Simulation summary

When FeNi₃Si₂ (space group No. 164) (under 6 GPa pressure) is calculated with WC, the density of electronic states g(E) within roughly 0.2 eV on either side of the Fermi level is 0.569 states/eV per atom, the spin polarization ratio near the Fermi energy is -12.97 % and the highest spin moment of any atom is 0.738 μ_B.

When HfTi₃Se₅O₃ (space group No. 25) is calculated with PBEsol, the theoretical density is 5.668 g/cm³, the average nearest-neighbor distance is 2.153 angstrom, the unit-cell edge length a is 3.264 angstrom, the b-axis lattice constant is 8.799 angstrom, the c-axis lattice parameter is 7.804 angstrom and the Ti-site bond distance averaged over the first neighbor shell is 1.881 angstrom.

We ran HSE06 on ordered Hf₀.₂₅Zr₀.₇₅O₂ (space group No. 8) and found that its theoretical Eg is 6.16 eV.

We ran HSE06 on YSc2In2N5 (space group Imm2) (+1.6% biaxial strain in the (001) plane) and found that its theoretical direct band gap is 2.595 eV.

When BaB₂C₆ (space group No. 38) is calculated with PBE (remark: doubtful), the me* is 0.62 m_e.

When HfVO₄ (space group No. 7) (ferromagnetic order) is calculated with LDA, the density of electronic states g(E) within roughly 0.4 eV on either side of the Fermi level is 0.387 states/eV per atom, the spin polarization ratio near the Fermi energy is 88.40 % and the highest spin moment of any atom is 0.956 μ_B.

We ran PBEsol on a 2D sheet of GeSe (germanium selenide) and found that its unit-cell edge length a is 3.941 angstrom, its b-axis lattice constant is 4.071 angstrom, its average nearest-neighbor distance is 2.505 angstrom and its thickness between the outermost atoms is 2.641 angstrom.

We ran PBE on ZnGeN₂ (zinc germanium nitride) (space group No. 14) and found that its unit-cell edge length a is 5.555 angstrom, its b-axis lattice constant is 6.457 angstrom, its c-axis lattice parameter is 5.538 angstrom, its theoretical density is 5.553 g/cm³, its average nearest-neighbor distance is 1.916 angstrom and its lattice parameter β (conventional cell) is 91.22 °.

We ran HSE06@PBE on Li2SbOF5 (space group P31) and found that its theoretical Eg is 4.48 eV.

When T2-Mo₅B₂Si (under 5 GPa pressure) is calculated with vdW-DF2, the density of electronic states g(E) within roughly 0.4 eV on either side of the Fermi level is 0.630 states/eV per atom.

When beta-silicon nitride is calculated with rSCAN, the hole effective mass (harmonic mean over directions) is 1.019 m_e.

When PdAu₃ (space group No. 187) is calculated with PBEsol (remark: doubtful), the ⟨dNN⟩ (Au site, 12-fold coordination) is 2.862 angstrom.